Computed values

- Cd2HgTe3 (space group Cmc21), (110) facet, 13.8 Å film: r2SCAN+rVV10 calculated lowest direct band-gap energy E_dir 1.417 eV
- Ag3ZnIn3 (space group P63/mmc): DFT-r2SCAN formation energy 0.02 eV/atom
- La6IrP2Se3 (space group P-1), neutral La interstitial, 36-atom cell, from the pure elements: DFT-r2SCAN defect formation enthalpy ΔH_f 3.17 eV
- CuBiO3 (space group Pnma): DFT-HSE06 (remark: doubtful) calculated band gap E_g 0.21 eV
- O1-NiO2 (space group P-3m1): vdW-DF3-opt1 calculated widest band gap in the vicinity of the Fermi level 0.783 eV, calculated HOMO-LUMO gap 0.783 eV
- Ti5In (space group P-62m): MACE-MPA-0 (machine-learned potential) (remark: without LO-TO splitting) highest phonon wavenumber at q = 0 (without LO–TO splitting) 200 cm-1
- Pd12CuIn3 (space group P4/mmm), Sn incorporated on the In sublattice (site 1 of 2), 1 in 6: PET-MAD-S 1.6 (machine-learned potential) substitution energy -0.14 eV
- In2PSb (space group Cm), (010) facet, 4.4 Å film: DFT-HSE06 calculated band gap E_g 2.07 eV
- NbCo2 (space group P63/mmc), (10-10) surface, 4.1 Å film: DFT-PBEsol mean distance to the closest neighbouring atom 2.373 Å, film thickness (nucleus to nucleus) 2.763 Å, closest atom–atom distance 2.289 Å
- TaCo2B4 (space group Immm): DFT-PBEsol θ_D from the mean sound velocity 750.5 K
- Cd7ZnS8 (space group Imm2), neutral Li interstitial, 32-atom cell, from the pure elements: PET-OMat-S (machine-learned potential) defect formation enthalpy ΔH_f -0.92 eV
- Ba3Al5 (space group P63/mmc), In incorporated on the Al sublattice (3-fold site), 1 in 20: DFT-HSE06 N(E) within ~0.4 eV of E_F 0.354 states/eV per atom
- Zr6N5O (space group C2/m), (010) facet, 14.5 Å film: DFT-r2SCAN mean distance to the closest neighbouring atom 2.218 Å, film thickness (nucleus to nucleus) 13.11 Å, closest atom–atom distance 2.121 Å
- TaWSSe3 (space group P3m1), Bi incorporated on the W sublattice (next to 6 Se), 1 in 6: r2SCAN+D3(BJ) substitution energy 4.24 eV
- LiNbOsSn (space group F-43m), Al substituting for Sn, 25% Al: WC calculated HOMO-LUMO gap 0.000 eV
- Sc2AlSe (space group R-3m): DFT-PBEsol calculated band gap E_g 0.00 eV